DFT results

| compound | space group | system | experimental value | method | result |
|---|---|---|---|---|---|
| spinel CdAl2Se4 | - | substitutional As on the Se site (As_Se), As doping level: 3.12% | - | DFT (LDA) | total magnetic moment per cell 0.988 μ_B; largest atomic spin magnetic moment 0.258 μ_B |
| Y2O3 | P-421c | (001) surface, 11.7 Å film | Y2O3 (cubic, Ia-3): mean surface energy 1.66 J/m² (surface enthalpy) | DFT (PBEsol) | surface energy per unit area 1.32 J m-2 |